Simulation summary

supported W2 cluster on low-cristobalite SiO$_{2}$(101) covered with OSiMe3 at 2.4 groups/nm² and OH at 2.4 groups/nm², energetically preferred flat adsorption geometry; r2SCAN+rVV10 (remark: may include a change of the surface itself; an atom lies within the surface); smallest W-W separation within the cluster: 2.15 Å; shortest distance to a surface H atom: 2.31 Å; Bader net charge on the supported cluster (positive = electron-deficient): 0.33 e; Hirshfeld-partitioned net spin moment on the supported cluster: 0.2 μB; cluster adhesion energy referenced to the unrelaxed gas-phase cluster in its supported shape (positive means bound): 1.37 eV